Calculated properties

PBEsol (partly with r2SCAN force constants) + T-matrix gives Zr_C in 4H-CSi (4H, Zr_C(k), q = +2, Zr atom relaxed off-site) (remark: not checked against measurements; the defect's scattering is probably a little low; a charged defect's resonance can depend on the cell's size; from a small supercell, whose images affect the defect strongly) a lowest frequency of resonant phonon scattering, identified from phase shifts, sharp or broad of 2.9 THz.